Within r2SCAN, half-Heusler PtTiGe (uniaxial [001] strain of +2%) is found to have a frequency of the lowest Γ-point optical mode (negative values denote imaginary frequencies) of 191.7 cm⁻¹. AlZn₂CuS₄ (I4̄) was studied in r2SCAN (remark: without LO-TO splitting), where its highest-frequency Γ mode without LO–TO splitting equals 442 cm⁻¹.